Calculated properties

Q: What does r²SCAN+rVV10 with HSE06 band edges give for an α-Al(100)/cubic RbCl(100) Schottky contact (remark: this method failed a lab check: a barrier's change between two metals on one substrate)?
A: The electron Schottky barrier is 2.60 eV and the hole Schottky barrier is 3.69 eV.

Task: estimate the r²SCAN+rVV10 with HSE06 band edges result for a hexagonal Ti(0001)/hexagonal Sc2O2S(0001) Schottky contact (remark: this method failed a lab check: a barrier's change between two metals on one substrate).
Answer: electron Schottky barrier 0.418 eV and hole Schottky barrier 2.83 eV